Q: What does r2SCAN give for the Σ5 (790)/(11 -3 0)[001] asymmetric tilt grain boundary in bcc W?
A: The minimum W–W separation is 2.53 Å.